Simulation summary

Crystal	Space group	System	Theory	Remark	Result
hexagonal W₂MoCrN₄	P-6m2	neutral interstitial carbon atom (Cᵢ), cell size N_atoms = 32	GGA-PBEsol	-	average DOS within approximately ±0.4 eV of the Fermi level 0.493 states/eV per atom
Pt3SSe2Te3	Cm	neutral Se vacancy (site 2 of 2), 27-atom cell	DFT-LDA	-	average DOS within approximately ±0.4 eV of the Fermi level 0.375 states/eV per atom
VO₂(R)	-	-	GAM	-	average DOS within approximately ±0.4 eV of the Fermi level 0.537 states/eV per atom; spin polarization near E_F 98.68 %; largest single-site spin moment (m_max) 1.165 μB
BeNi2Si	P4/mmm	-	r²SCAN+rVV10	-	average DOS within approximately ±0.4 eV of the Fermi level 0.431 states/eV per atom
PdTi2Ge2	P4/mbm	-	r²SCAN	-	average DOS within approximately ±0.4 eV of the Fermi level 0.633 states/eV per atom
triclinic Y₆Se₂S₃	P-1	-	r²SCAN+D3(BJ)	-	average DOS within approximately ±0.4 eV of the Fermi level 0.566 states/eV per atom
monoclinic Cu₂ZrTe₃	C2/m	bismuth atom occupying a tellurium lattice site (Bi(Te)) (next to 2 Cu and 2 Zr), sublattice concentration 1/12	GGA-PBEsol	doubtful: it relaxed to a cell whose proportions differ from the given one's by over 8%	average DOS within approximately ±0.4 eV of the Fermi level 0.254 states/eV per atom
hexagonal Sc₅Ir₃	P6₃/mcm	-	r²SCAN+D3(BJ)	-	average DOS within approximately ±0.4 eV of the Fermi level 0.738 states/eV per atom
tetragonal Co₂CuSi₂	P4/mbm	-	GGA-PBEsol	-	average DOS within approximately ±0.4 eV of the Fermi level 0.341 states/eV per atom
tetragonal Nb₃B₂	P4/mbm	-	DFT-LDA	-	average DOS within approximately ±0.4 eV of the Fermi level 0.320 states/eV per atom
HfNbTe4	P-3m1	Bi substituting for Nb, 1 in 4	rMS-RPBEl	-	average DOS within approximately ±0.4 eV of the Fermi level 0.416 states/eV per atom
Mg4PtSn	R-3m	In substituting for Mg (10-fold site), 2.08% In	r²SCAN+SOC	doubtful: the k-mesh, or the interpolation on it, may be too coarse	average DOS within approximately ±0.4 eV of the Fermi level 0.370 states/eV per atom
monoclinic Hf₂Ti₃C₄	C2/m	boron atom occupying a carbon lattice site (B(C)) (next to 1 Hf and 5 Ti), sublattice concentration 1/12	r²SCAN	-	average DOS within approximately ±0.4 eV of the Fermi level 0.265 states/eV per atom
Nb9AlB17	C2/m	far pair	r²SCAN	-	average DOS within approximately ±0.4 eV of the Fermi level 0.333 states/eV per atom; pair binding energy (negative = bound) -0.421 eV
cubic Ba₂ScIrO₆	Fm-3m	bromine atom occupying an oxygen lattice site (Br(O)), sublattice concentration 1/18	GGA-PBEsol	-	average DOS within approximately ±0.4 eV of the Fermi level 0.433 states/eV per atom
tetragonal TaWRu₆	P4/mmm	neutral tantalum vacancy (V(Ta)), cell size N_atoms = 32	optB86b-vdW	-	average DOS within approximately ±0.4 eV of the Fermi level 1.153 states/eV per atom
tetragonal MgScPd₆	P4/mmm	neutral palladium vacancy (V(Pd)) (next to 8 Pd and 4 Sc), cell size N_atoms = 32	r²SCAN	-	average DOS within approximately ±0.4 eV of the Fermi level 0.723 states/eV per atom
SrIr2GaSn	Cmme	Pb substituting for Sn, 1 in 6	HSE12	-	average DOS within approximately ±0.4 eV of the Fermi level 0.308 states/eV per atom
WRuNi2	P4/mmm	Ir substituting for Ru, 1 in 8	optB88-vdW	-	average DOS within approximately ±0.4 eV of the Fermi level 0.778 states/eV per atom
monoclinic Ba₄Ag₂O	P2₁/m	neutral barium vacancy (V(Ba)) (14-fold site), cell size N_atoms = 28	GGA-PBEsol	-	average DOS within approximately ±0.4 eV of the Fermi level 0.696 states/eV per atom
tetragonal Au₉Ag₂Sn	P4/mmm	neutral tin-on-silver antisite (Sn(Ag)), cell size N_atoms = 24	r²SCAN	-	average DOS within approximately ±0.4 eV of the Fermi level 0.315 states/eV per atom
rhombohedral Y₂Ru₃Cu	R-3m	neutral ruthenium vacancy (V(Ru)), cell size N_atoms = 24	DFT-LDA	-	average DOS within approximately ±0.4 eV of the Fermi level 0.918 states/eV per atom
hexagonal Ni₂Cu₇	P-62m	palladium atom occupying a copper lattice site (Pd(Cu)) (13-fold site), doped with 4.76% palladium	HSE	-	average DOS within approximately ±0.4 eV of the Fermi level 0.330 states/eV per atom
MoPt2SiGe2	Pmc21	-	r²SCAN+rVV10+SOC	-	average DOS within approximately ±0.4 eV of the Fermi level 0.232 states/eV per atom
hexagonal La₂NiCuGe₂	P-6m2	lutetium atom occupying a lanthanum lattice site (Lu(La)), sublattice concentration 1/8	r²SCAN	-	average DOS within approximately ±0.4 eV of the Fermi level 0.625 states/eV per atom
tetragonal Fe₉Co₂Pt	P4/mmm	-	HSE	-	average DOS within approximately ±0.4 eV of the Fermi level 0.322 states/eV per atom; spin polarization near E_F -35.92 %; largest single-site spin moment (m_max) 3.203 μB
W2Cu5Pt7Ni2	I-42m	-	GGA-PBEsol	-	average DOS within approximately ±0.4 eV of the Fermi level 0.719 states/eV per atom; alloy formation enthalpy from the P4/mmm parent compounds WPt₆Ni and WCu₆Ni -78.06 meV/atom
La4AsTe3	Cmmm	-	DFT-LDA	-	average DOS within approximately ±0.4 eV of the Fermi level 0.481 states/eV per atom
orthorhombic Y₂IrRh₃Ge₄	C222	bismuth atom occupying a germanium lattice site (Bi(Ge)) (next to 1 Ge and 4 Rh), sublattice concentration 1/12	HSEsol	-	average DOS within approximately ±0.4 eV of the Fermi level 0.312 states/eV per atom
tetragonal Ba₃Sr₃La₂In₈	I4/mmm	-	WC	-	average DOS within approximately ±0.4 eV of the Fermi level 0.683 states/eV per atom
orthorhombic Fe₄PdNi₅	Pmmm	-	HSE	doubtful: it relaxed to a cell whose proportions differ from the given one's by over 8%	average DOS within approximately ±0.4 eV of the Fermi level 0.347 states/eV per atom; spin polarization near E_F -35.21 %; largest single-site spin moment (m_max) 3.453 μB
tetragonal TaMoN	P4/nmm	scandium atom occupying a tantalum lattice site (Sc(Ta)), sublattice concentration 1/8	GGA-PBEsol	-	average DOS within approximately ±0.4 eV of the Fermi level 0.280 states/eV per atom